DFT results

AgCu₂Ru₅ (Cm); HSE06 hybrid DFT; average DOS within approximately ±0.2 eV of the Fermi level 0.569 states/eV per atom